Calculated properties

1. Ti4Ta4CrMo (P-1), -2.4% biaxial strain in the (001) plane: PET-MAD-S 1.6 (machine-learned potential) average volume per atom 16 Å³/atom
2. CoPSe (P2_13): DFT-LDA average volume per atom 14 Å³/atom